compound  symmetry  method  result
rhombohedral MgPb2Sn2S5  R3m, rhombohedral  MACE-MPA-0 (machine-learned potential)  elastic stiffness constant C44 36.06 GPa; Poisson's ratio from the Hill-averaged bulk and shear moduli 0.316; longitudinal wave velocity of the polycrystalline aggregate 3.873 km/s; isotropic aggregate V_S 2.007 km/s; Debye temperature from elastic wave velocities 230.3 K
SrAgCuGe2  I-4m2  MACE-MPA-0 (machine-learned potential)  elastic stiffness constant C44 28.34 GPa; Poisson's ratio from the Hill-averaged bulk and shear moduli 0.313
tetragonal TiSiC2  P-4m2, tetragonal  MACE-MPA-0 (machine-learned potential)  elastic stiffness constant C44 61.03 GPa; Poisson's ratio from the Hill-averaged bulk and shear moduli 0.373
trigonal LiSrZnF6  P312, trigonal  PET-MAD-S 1.6 (machine-learned potential)  elastic stiffness constant C44 38.13 GPa; Poisson's ratio from the Hill-averaged bulk and shear moduli 0.303; longitudinal wave velocity of the polycrystalline aggregate 4.922 km/s; isotropic aggregate V_S 2.618 km/s; Debye temperature from elastic wave velocities 366.9 K
hexagonal ScNi3Ga2  P6_3/mmc, hexagonal  MACE-MPA-0 (machine-learned potential)  elastic stiffness constant C44 52.21 GPa; Poisson's ratio from the Hill-averaged bulk and shear moduli 0.307; longitudinal wave velocity of the polycrystalline aggregate 5.317 km/s; isotropic aggregate V_S 2.805 km/s; Debye temperature from elastic wave velocities 389.5 K
rhombohedral Co2Pt2Cu3  R3m, rhombohedral  EAM (force field)  elastic stiffness constant C44 44.81 GPa; Poisson's ratio from the Hill-averaged bulk and shear moduli 0.362
tetragonal TlAlPo2  I4/mcm, tetragonal  DFT (PBEsol)  elastic stiffness constant C44 19.84 GPa; Poisson's ratio from the Hill-averaged bulk and shear moduli 0.268; longitudinal wave velocity of the polycrystalline aggregate 2.381 km/s; isotropic aggregate V_S 1.341 km/s; Debye temperature from elastic wave velocities 140.6 K
tetragonal CoPd4Ni4  I4/mmm, tetragonal  EAM (force field)  elastic stiffness constant C44 80.71 GPa; highest Gamma-point phonon wavenumber of the calculated cell 233.1 cm⁻¹; Poisson's ratio from the Hill-averaged bulk and shear moduli 0.357; longitudinal wave velocity of the polycrystalline aggregate 4.696 km/s; isotropic aggregate V_S 2.211 km/s; Debye temperature from elastic wave velocities 315.9 K
tetragonal Ti2FePtSb2  I-42d, tetragonal  MACE-MPA-0 (machine-learned potential)  elastic stiffness constant C44 43.85 GPa; Poisson's ratio from the Hill-averaged bulk and shear moduli 0.360; longitudinal wave velocity of the polycrystalline aggregate 5.001 km/s; isotropic aggregate V_S 2.338 km/s; Debye temperature from elastic wave velocities 298.4 K
tetragonal Fe5PtPd4  P4/mmm, tetragonal  PET-OMat-S (machine-learned potential)  elastic stiffness constant C44 99.37 GPa; Poisson's ratio from the Hill-averaged bulk and shear moduli 0.278; longitudinal wave velocity of the polycrystalline aggregate 4.830 km/s; isotropic aggregate V_S 2.680 km/s; Debye temperature from elastic wave velocities 370.2 K
hexagonal Zr2PtPdGa2  P-6m2, hexagonal  MACE-MPA-0 (machine-learned potential)  elastic stiffness constant C44 43.68 GPa; Poisson's ratio from the Hill-averaged bulk and shear moduli 0.329; longitudinal wave velocity of the polycrystalline aggregate 4.489 km/s; isotropic aggregate V_S 2.268 km/s; Debye temperature from elastic wave velocities 292.0 K
tetragonal Ag7Cu  P4/mmm, tetragonal  PET-OMAD-S (machine-learned potential)  elastic stiffness constant C44 58.53 GPa; Poisson's ratio from the Hill-averaged bulk and shear moduli 0.354; longitudinal wave velocity of the polycrystalline aggregate 3.974 km/s; isotropic aggregate V_S 1.889 km/s; Debye temperature from elastic wave velocities 251.2 K